Computed values

- Ti$_2$GeO$_3$ (Imm2, no. 44): r²SCAN+U volumetric mass density 4.60 g cm⁻³, decomposition energy (negative if stable) 157 meV atom⁻¹, D(E$_F$) 0.06 per eV per atom
- Ba9B60O20 (C2): r²SCAN mean atomic volume 9.9 Å3/atom
- (20-3) C$_6$H$_2$O$_2$N$_4$Se$_9$S$_2$ surface (C2, no. 5): r²SCAN+rVV10 (remark: perhaps lowered by a distortion) surface energy per unit area 0.17 J m⁻²
- CuAuO(SeO3) (P21/c): r²SCAN+rVV10 (remark: the magnetic order is undecided) total magnetic moment per atom 0.00 Bohr magnetons per atom
- Sr2Sn2Te (R-3m): r²SCAN mean atomic volume 34.7 Å3/atom
- Te2S3 (C2): r²SCAN+rVV10 ΔE$_f$ 0.03 eV/atom
- tungsten gallium silicide (WGaSi) (P222, no. 16): r²SCAN mean atomic volume 14.2 Å3/atom
- strontium calcium indium nitride (SrCa$_2$In$_2$N$_4$) (C2/m, no. 12): r²SCAN ΔE$_f$ -0.64 eV/atom
- yttrium zinc hydride (Y$_7$Zn$_2$H$_{10}$) (I4/mmm, no. 139), reaction: release_H2: the RPA on a reaction (on r²SCAN's orbitals) energy required to liberate one H$_2$ molecule at the RPA level 2.29 eV per molecule
- cesium cobalt oxide (CsCoO$_2$) (I-42d, no. 122): HSE calculated minimum direct energy gap 2.91 eV, volumetric mass density 5.21 g cm⁻³
- V2MoO7 (P-1): r²SCAN+U+rVV10 ΔE$_f$ -2.20 eV/atom
- high-temperature cubic BaSO$_4$: HSE calculated minimum direct energy gap 6.16 eV, calculated E$_{gap}$ with SO coupling 6.15 eV